DFT results

r2SCAN+D3(BJ)-ATM run on Ca2In2S5 (space group P-3m1), +0.8% biaxial strain in the (0001) plane finished: calculated band gap = 1.08 eV
HSE06 run on B3 MgSe, -2.25% biaxial strain in the (110) plane, other dimensions held finished: calculated band gap = 3.79 eV; vs experiment: unstrained MgSe (zincblende, F-43m): band gap 4.0 eV